First-principles data

Task: estimate the r2SCAN result for tetragonal Zr$_{4}$VGa$_{3}$ [I4/mcm].
Answer: E$_{form}$ -0.5 eV/atom